ordered W₀.₆₂₅Mo₀.₃₇₅ (R32, rhombohedral), Nᵢ⁰, 32 atoms per supercell
functional: HSE
DOS within ~0.4 eV of E_F: 0.387 states/eV per atom

Y₄Se₃O₂ (C2/m, monoclinic), S_Se (6-fold site), 1 of 9 replaced
functional: GGA-PBEsol
DOS within ~0.4 eV of E_F: 0.313 states/eV per atom

Ti₂Pt₂S₃Se₅ (Pm, monoclinic), P_S (site 3 of 3), 1 of 6 replaced
functional: DFT-LDA
DOS within ~0.4 eV of E_F: 0.342 states/eV per atom

Pt₂Sn₃ (P6₃/mmc, hexagonal)
functional: r2SCAN+D3(BJ)
DOS within ~0.4 eV of E_F: 0.301 states/eV per atom

W₂MoGe₃Si₃ (Cm, monoclinic), Vac_Si⁰ (next to 3 Ge, 2 Mo, 2 Si and 3 W), 27 atoms per supercell
functional: r²SCAN
DOS within ~0.4 eV of E_F: 0.345 states/eV per atom

TiS (P-6m2, hexagonal), vanadium substituting for titanium, 1 of 18 replaced
functional: r2SCAN+SOC
DOS within ~0.4 eV of E_F: 0.314 states/eV per atom

Y₆Ge₂BiTe₃ (C2/m, monoclinic), Bi_Te⁰ (site 1 of 2), 36 atoms per supercell
functional: r2SCAN+SOC
DOS within ~0.4 eV of E_F: 0.196 states/eV per atom

YZr₂Zn (P4mm, tetragonal)
functional: DFT-LDA
DOS within ~0.4 eV of E_F: 1.114 states/eV per atom

Ba₂CuH₆ (I4/mmm, tetragonal)
functional: GGA-PBEsol
remark: doubtful: it relaxed to a cell whose proportions differ from the given one's by over 8%
DOS within ~0.4 eV of E_F: 0.138 states/eV per atom

Al₄Hf₂ZrC₆ (R3m, rhombohedral), B_C (site 2 of 6), 1 of 24 replaced
functional: HSE
DOS within ~0.4 eV of E_F: 0.105 states/eV per atom

Sc2Ti2Sn2O (I4/mmm), neutral O vacancy, 35-atom cell
functional: DFT-LDA
DOS within ~0.4 eV of E_F: 0.929 states/eV per atom

Ba₂Pt₃ (C2/c, monoclinic), Ptᵢ⁰, 30 atoms per supercell
functional: GGA-PBEsol
DOS within ~0.4 eV of E_F: 0.359 states/eV per atom

Nb₂F₅ (Im-3m, cubic), Vac_F⁰ (site 1 of 2), 42 atoms per supercell
functional: r²SCAN
remark: doubtful: the average over energy may be far from the value at the Fermi level itself, and can even change the other way
DOS within ~0.4 eV of E_F: 0.132 states/eV per atom

Ba₂IrO₆ (Fm-3m, cubic)
functional: r²SCAN
DOS within ~0.4 eV of E_F: 0.616 states/eV per atom

La₄Si₂Sb (I-42d, tetragonal), Bi_Si, 1 of 8 replaced
functional: DFT-LDA
DOS within ~0.4 eV of E_F: 0.784 states/eV per atom

HfPt₂NiSi₄ (Pm, monoclinic)
functional: DFT-LDA
DOS within ~0.4 eV of E_F: 0.350 states/eV per atom

Mo3B2 (P4/mbm), Y substituting for Mo (6-fold site), 1 in 18
functional: HSE
DOS within ~0.4 eV of E_F: 0.369 states/eV per atom

MnFe14Ga (Cmmm), neutral Fe vacancy (site 3 of 6), 32-atom cell
functional: mBEEF
DOS within ~0.4 eV of E_F: 0.868 states/eV per atom
spin polarisation in the vicinity of the Fermi level: -56.93 %
total magnetic moment per cell: 77.59 Bohr magnetons
maximum site-projected spin moment: 3.529 Bohr magnetons

V₄AuCuC₂ (P-6m2, hexagonal)
functional: r2SCAN+rVV10
DOS within ~0.4 eV of E_F: 0.640 states/eV per atom

BaAu₂GaSi (P4/nmm, tetragonal), Vac_Ga⁰, 30 atoms per supercell
functional: r²SCAN
DOS within ~0.4 eV of E_F: 0.510 states/eV per atom

Sc₄InS₂ (P2₁/m, monoclinic)
functional: DFT-LDA
DOS within ~0.4 eV of E_F: 0.671 states/eV per atom

Ag₂SbF₈ (C2/m, monoclinic)
functional: r2SCAN+D3(BJ)
DOS within ~0.4 eV of E_F: 0.234 states/eV per atom

Zr₄GaSi (P4/mcc, tetragonal)
functional: HSE
DOS within ~0.4 eV of E_F: 0.613 states/eV per atom

Mg19AlPd8Cu4 (Cm)
functional: DFT-LDA
DOS within ~0.4 eV of E_F: 0.338 states/eV per atom

Mg₆VFeO₈ (P4/mmm, tetragonal)
functional: optB86b-vdW
DOS within ~0.4 eV of E_F: 0.301 states/eV per atom
spin polarisation in the vicinity of the Fermi level: -14.90 %
maximum site-projected spin moment: 3.332 Bohr magnetons

L12 Fe3Ga (Pm-3m), Be substituting for Fe, 8.33% Be
functional: GGA-PBEsol
DOS within ~0.4 eV of E_F: 0.650 states/eV per atom
spin polarisation in the vicinity of the Fermi level: -38.60 %
total magnetic moment per cell: 24.08 Bohr magnetons
maximum site-projected spin moment: 2.311 Bohr magnetons

CrPd₅P (P4/mmm, tetragonal), As_P, 1 of 4 replaced
functional: WC
DOS within ~0.4 eV of E_F: 0.689 states/eV per atom
spin polarisation in the vicinity of the Fermi level: 70.76 %
total magnetic moment per cell: 13.72 Bohr magnetons
maximum site-projected spin moment: 3.395 Bohr magnetons

PuH3 (P-3m1)
functional: r²SCAN
DOS within ~0.4 eV of E_F: 0.273 states/eV per atom
maximum site-projected spin moment: 4.907 Bohr magnetons

Cr5B2Ge (I4/mcm), neutral C interstitial, 32-atom cell
functional: MS-B86bl
DOS within ~0.4 eV of E_F: 0.897 states/eV per atom

Sr₂Pt₄Zn₃Ga (C222, orthorhombic), Co_Pt (site 1 of 3), 1 of 12 replaced
functional: r²SCAN
DOS within ~0.4 eV of E_F: 0.377 states/eV per atom

Zr₃Co₂Sn₃ (P-62m, hexagonal)
functional: r²SCAN
DOS within ~0.4 eV of E_F: 0.641 states/eV per atom

Eu2Ti2O5 (P4/mmm)
functional: r²SCAN
DOS within ~0.4 eV of E_F: 1.265 states/eV per atom
spin polarisation in the vicinity of the Fermi level: 81.61 %
maximum site-projected spin moment: 6.822 Bohr magnetons